{"formula": "ordered Hf0.5Zr0.5O2", "sg": "#51", "case": "superlattice period 2 + 2", "xc": "GGA-PBE", "mean distance from Hf to its 6 nearest neighbours [Å]": 2.091}
{"formula": "HfZrNb2N4", "sg": "#25", "case": "superlattice period 1 + 1", "xc": "GGA-PBE", "mean distance from Hf to its 6 nearest neighbours [Å]": 2.270}
{"formula": "HfGeSi2O8", "sg": "#44", "case": "superlattice period 1 + 1", "xc": "GGA-PBEsol", "mean distance from Hf to its 6 nearest neighbours [Å]": 2.022}